Sb$_{2}$Fe$_{2}$P$_{3}$Cl$_{3}$ in Pmm2 | DFT (PBEsol) | mean density of states in a window of roughly ±0.2 eV centred on E$_{F}$ 0.602 states/eV per atom | degree of spin polarisation around E$_{F}$ -33.18 % | largest atomic spin magnetic moment 2.795 μB
Ga4AlNAs4 in I-4m2 | PBE0 | calculated direct band gap 1.587 eV
WMoO$_{6}$ in Cmm2 | DFT (PBE) | d$_{max}$ from Mo to its first coordination shell 1.796 Å
Y$_{2}$Sc$_{3}$InN$_{6}$ in Cm | DFT-LDA | conduction-band effective mass 0.24 m_0
GaAlSb2 in P-4m2 | DFT (PBEsol) | formation energy per atom -0.12 eV/atom
alpha-manganese(II) telluride in P6$_{3}$/mmc, biaxial ε$_{∥}$ = -3%, (0001) plane | DFT (PBE) | unit-cell edge length a 3.964 Å | c lattice constant 6.571 Å | ρ 6.778 g cm⁻³ | average nearest-neighbor distance ⟨d$_{NN}$⟩ 2.817 Å | distance from manganese to the closest atom in its first coordination shell 2.817 Å | d$_{max}$ from Mn to its first coordination shell 3.286 Å [experimental value: unstrained MnTe (NiAs type, P63/mmc): a = 4.14, c = 6.7 Å; unstrained MnTe (hexagonal, P63/mmc): density 6 g/cm³ (298 K)]
CuPt-ordered InGaP2 in R3m | CHGNet 0.3.0 (machine-learned potential) | min. optical phonon freq. at Γ (imag. as negative) 48.30 cm⁻¹
TaTiRu$_{2}$ in P4/mmm | DFT (PBEsol) | atomic volume 14.8 Å3/atom
YTaO$_{4}$ (yttrium orthotantalate) in C2/m | PBE0@PBE | calculated band-gap energy 6.31 eV [experimental value: YTaO4 (phase not stated): optical gap 5.0 eV (luminescence excitation spectrum)]
BaCaZr$_{2}$O$_{6}$ in Pmm2 | MACE-MPA-0 (machine-learned potential) (remark: without LO-TO splitting) | maximum zone-center phonon frequency (no LO-TO splitting) 744 cm⁻¹
YCl$_{3}$ (yttrium(III) chloride) in P6$_{3}$/m, under 3 GPa pressure | DFT (PBEsol) | conduction-band effective mass 0.92 m_0
KLaTi$_{2}$O$_{6}$ in Amm2, [001]–[100] shear strain: +3.6% | PBE+U | calculated band-gap energy 2.53 eV
GdPt$_{4}$In in F$\bar{4}$3m, biaxial ε$_{∥}$ = -0.75%, (001) plane | DFT (PBEsol) | atomic volume 17.9 Å3/atom
Ti2C in Fd-3m | PET-OMAD-S (machine-learned potential) | G$_{Hill}$ 85.12 GPa | polycrystalline Young's modulus (Hill) 211.7 GPa | elastic modulus C$_{11}$ 198.4 GPa | elastic modulus C$_{12}$ 107.2 GPa | elastic modulus C$_{44}$ 129.1 GPa
Sn$_{5}$S$_{8}$Se$_{2}$ in P$\bar{3}$m1 | PBE+D3(BJ) | conduction-band effective mass 0.37 m_0
Sn$_{4}$S$_{5}$Se$_{3}$, two-dimensional (2D) nanosheet, uniaxial strain ε$_{yy}$ = -1%, y in-plane and ⊥ shortest lattice vector | HSEsol (remark: doubtful) | conduction band minimum below the vacuum level 4.93 eV
Pb$_{4}$S$_{3}$Se in Imma | DFT (PBE) | directional harmonic mean hole mass ⟨1/m$_{h}$*⟩⁻¹ 0.109 m_0
ZrSi$_{4}$CGe$_{4}$ in Imm2 | DFT (PBE) | mean density of states in a window of roughly ±0.2 eV centred on E$_{F}$ 0.307 states/eV per atom
GaAlN2 in P3m1, +4.5% shear strain between [11-20] and [1-100] | MACE-MPA-0 (machine-learned potential) | energy difference ΔE with respect to the unstrained lattice 7.425 meV atom⁻¹ | shear stress 4.762 GPa
alpha-aluminium hydride, under 4.5 GPa pressure | DFT (PBE) | volumetric change -11.33 %
wurtzite GaN in P63mc, at 10 GPa | GFN1-xTB (tight binding) | min. optical phonon freq. at Γ (imag. as negative) 93.45 cm⁻¹
LaBiSc2O6 in P-3m1 | DFT (PBE) | directional harmonic mean hole mass ⟨1/m$_{h}$*⟩⁻¹ 1.584 m_0
HgZnSiSe$_{4}$ in I$\bar{4}$ | PET-OMAD-S (machine-learned potential) | elastic modulus C$_{44}$ 27.41 GPa
TiGeO4 in Pmmm, +2% uniaxial strain along [100] | GLLB-SC | conduction-band effective mass 0.48 m_0